Simulation summary

When hexagonal Al<sub>6</sub>FeGa<sub>2</sub> in P-62m, #189 is calculated with DFT (r2SCAN), the formation energy is -0.05 eV per atom.